Simulation summary

PET-OMAD-S (machine-learned potential) predicts that the (001) surface of orthorhombic rhodium germanide (9.7 Å thick) has a surface energy of 1.70 J/m².

PBEsol gives the (110) surface of TiIrCoAl in P4mm (6.4 Å film) a surface energy of 2.00 J/m².

r²SCAN+rVV10 predicts that the (101) surface of tetragonal Ba3Lu2O6 in I4/mmm (8.4 Å thick) has a surface energy of 0.91 J/m².

optB88-vdW predicts that the (110) surface of Hf2Au3Cu in P4mm (7.4 Å film) (remark: doubtful: it includes the strain energy of another functional's geometry) has a surface energy of 1.41 J/m².

PET-OMat-S (machine-learned potential) gives the (100) surface of tetragonal LiFeCl4 in I-4 (8.4 Å thick) a surface energy of 0.07 J/m².

PBEsol+SOC predicts that the (0001) surface of hexagonal UPt3 (5.0 Å thick) (remark: doubtful) has a surface energy of 1.57 J/m².

HSE06 gives the (100) surface of tetragonal BaNi2Ga2 in I4/mmm (4.2 Å thick) (remark: doubtful: it includes the strain energy of another functional's geometry) a surface energy of 0.78 J/m².

r²SCAN+SOC gives the (100) surface of tetragonal Zn3Se2Te in I-4m2 (6.1 Å thick) (remark: doubtful: it includes the strain energy of another functional's geometry) a surface energy of 0.39 J/m².

PBEsol gives the (100) surface of tetragonal TaNbIn in I4mm (3.5 Å thick) a surface energy of 2.24 J/m².

PBEsol predicts that the (110) surface of CsCl-type LaAg (8.0 Å thick) has a surface energy of 0.88 J/m².

r2SCAN predicts that the (001) surface of monoclinic beryllium diphosphide (BeP2) in P21/c (6.9 Å thick) has a surface energy of 1.14 J/m².

optPBE-vdW gives the (001) surface of Zr4TaN4 in I4/m (6.9 Å film) (remark: doubtful: it includes the strain energy of another functional's geometry) a surface energy of 1.74 J/m².

r2SCAN gives the (10-10) surface of hexagonal Sr2CaAg6 in P6/mmm (7.1 Å thick) a surface energy of 0.78 J/m².

PBEsol gives the (110) surface of tetragonal InGaAsSb in P4mm (10.8 Å thick) a surface energy of 0.27 J/m².

vdW-DF3-opt1 predicts that the (101) surface of tetragonal TaNb4Mn5 in P4/mmm (11.9 Å thick) (remark: doubtful: it includes the strain energy of another functional's geometry) has a surface energy of 3.46 J/m².

HISS gives the (110) surface of tetragonal Y2ZrAs3 in I4/mmm (11.2 Å thick) (remark: doubtful: it includes the strain energy of another functional's geometry) a surface energy of 0.66 J/m².

r2SCAN predicts that the (100) surface of tetragonal ReGa3 in P42/mnm (16.2 Å thick) (remark: doubtful: it includes the strain energy of another functional's geometry) has a surface energy of 1.81 J/m².

HSE06 gives the (11-20) surface of hexagonal EuAuAs in P63/mmc (4.4 Å thick) (remark: doubtful: it includes the strain energy of another functional's geometry) a surface energy of 0.86 J/m².

WC gives the (001) surface of orthorhombic Cu2Al in Cmcm (8.5 Å thick) (remark: doubtful: it includes the strain energy of another functional's geometry) a surface energy of 1.57 J/m².

BEEF-vdW gives the (110) surface of orthorhombic Hf3SiC in Cmcm (6.5 Å thick) (remark: doubtful: it includes the strain energy of another functional's geometry) a surface energy of 2.52 J/m².

LDA predicts that the (110) surface of cubic Y2CuGa in Fm-3m (12.3 Å thick) (remark: doubtful: it includes the strain energy of another functional's geometry) has a surface energy of 1.23 J/m².

BEEF-vdW predicts that the (110) surface of La2O in P4/mmm (12.8 Å film) (remark: doubtful: it includes the strain energy of another functional's geometry) has a surface energy of 0.71 J/m².

HSE06 predicts that the (001) surface of tetragonal RhAg8 in I4/mmm (6.1 Å thick) (remark: doubtful: it includes the strain energy of another functional's geometry) has a surface energy of 0.97 J/m².

HISS gives the (010) surface of MgPdF4 in Cmmm (13.3 Å film) (remark: doubtful: it includes the strain energy of another functional's geometry) a surface energy of 0.46 J/m².

HSE06 predicts that the (11-20) surface of trigonal MnRh3Ga2 in P-3m1 (8.5 Å thick) (remark: doubtful: it includes the strain energy of another functional's geometry) has a surface energy of 1.88 J/m².

r2SCAN gives the (001) surface of tetragonal Au5Sn4 in I4/m (8.1 Å thick) (remark: doubtful: it includes the strain energy of another functional's geometry) a surface energy of 0.49 J/m².

r2SCAN predicts that the (010) surface of orthorhombic Nb8Fe in Fmmm (4.8 Å thick) has a surface energy of 2.49 J/m².

PBEsol gives the (11-20) surface of Ca2LuSbO6 in R-3 (11.4 Å film) a surface energy of 1.24 J/m².

HSE06 predicts that the (110) surface of monoclinic TaW5 in C2/m (12.0 Å thick) (remark: doubtful: it includes the strain energy of another functional's geometry) has a surface energy of 4.19 J/m².

PET-MAD-S 1.6 (machine-learned potential) predicts that the (10-10) surface of hexagonal MgLaPd in P-62m (13.2 Å thick) has a surface energy of 1.08 J/m².

HSE06 gives the (101) surface of Ir4Cu in I4/m (6.4 Å film) (remark: doubtful: it includes the strain energy of another functional's geometry) a surface energy of 3.02 J/m².

LDA gives the (001) surface of K2Pd3Te4 in Fmmm (20.2 Å film) (remark: doubtful: it includes the strain energy of another functional's geometry) a surface energy of 0.12 J/m².